Calculated properties

Within optB88-vdW//rev-vdW-DF2, the reaction Rh(acac)(cod)* → Rh(cod)* + acac* on Rh(211) precovered with 11.2 B per nm² (1.78 nm² cell, acac: acetylacetonate, cod: 1,5-cyclooctadiene) (remark: the same calculation in rev-vdW-DF2 missed its lab check on clean surfaces' barriers; the clean surface was searched harder than the layer; it binds differently on the clean surface) is found to have an energy of the transition state less that on the clean surface, both relative to the gas of 0.59 eV.